Calculated properties

Within r²SCAN+rVV10, the (1 1 0) cubic Ga$_{4}$Bi$_{3}$As surface (space group P$\bar{4}$3m, No. 215) is found to have an E$_{surf}$ of 0.5 J/m².

Within r²SCAN, the (0 1 0) orthorhombic Mn$_{5}$Fe surface (space group Cmmm, No. 65) is found to have an E$_{surf}$ of 1.8 J/m².

the (1 0 0) monoclinic ordered TiGe$_{0.5}$Si$_{0.5}$ surface (space group P2$_{1}$/m, No. 11) was studied in r²SCAN, where its E$_{surf}$ equals 1.6 J/m².

Within GGA-PBEsol, the (001) surface of Nd2IrAg (space group P21/m) is found to have an E$_{surf}$ of 1.1 J/m².

Within r²SCAN, the (1 1 0) tetragonal VZn surface (space group P4/mmm, No. 123) is found to have an E$_{surf}$ of 1.8 J/m².

the (0 2 1) orthorhombic Ba$_{2}$In$_{2}$Se$_{5}$ surface (space group Pbca, No. 61) was studied in r²SCAN (remark: perhaps lowered by a distortion), where its E$_{surf}$ equals 0.5 J/m².

Within r²SCAN, the (0 1 1) orthorhombic Fe$_{5}$Pt surface (space group Cmmm, No. 65) is found to have an E$_{surf}$ of 2.5 J/m².

Within r²SCAN+rVV10, the (20-1) surface of AgAlTeS (space group Cc) is found to have an E$_{surf}$ of 0.5 J/m².